Compound  Case  Functional  Remark  Transition level below conduction band (+1/-1, between each charge's most stable site, counting only the hydride at -1) [eV]  Transition level below conduction band (+1/-1, between each charge's most stable site) [eV]
interstitial H in amorphous In2O3 (in cells of 150 atoms)  150-atom sample no. 1  HISS  a learned potential made the glass; not checked against measurements  -1.11  -0.52